Formula; Case; Theory; Remark; Result
alpha-Al2O3; Ga(Al)–La(Al) complex, charge -2, atom: O with 2 Al at 1.77 to 1.86 Å and 1 La at 2.10 Å, 2.1 Å from the defect; r²SCAN ΔSCF; such values missed their lab check; "ΔEB(O 1s) relative to the perfect crystal -2.51 eV; initial-state component of the oxygen 1s XPS chemical shift, referenced to the defect-free host -1.98 eV; final-state relaxation contribution to the O 1s BE shift from the perfect-lattice value -0.53 eV"
hydroxylated α-cristobalite SiO2(101) (single silanols, 4.9 OH/nm²); "O atom (in C4H12NO3Si; bonded to H and O; donating an H bond to O) of the adsorbed product of the step O-SiH2(NEt2)* + O3 → O-SiH2(NEtCHMe-OOOH)* (earlier: SiH2(NEt2)2 binds at O-H and loses NEt2 as HNEt2), surface coverage 0.61 nm⁻²"; r²SCAN ΔSCF on r²SCAN+rVV10 geometries; "not checked against measurements; the product may have lower forms; less sure, as electrons probably drifted into a level that the hole pulls down"; "ΔBE(O 1s) vs. O bonded to O in O3(g) -2.35 eV; final-state contribution to the O 1s core-level shift relative to O bonded to O in gas-phase O3 -1.45 eV"